DFT results

Experimentally, InP (cubic, F-43m) has a bulk modulus of 71 GPa. According to PBEsol, wurtzite InP (P63mc) has a bulk modulus of 67 GPa.